Simulation summary

[DFT (LDA)] Al2BAs3 (space group I-4m2), biaxially strained by -0.75% in the (001) plane: computed smallest direct gap = 0.980 eV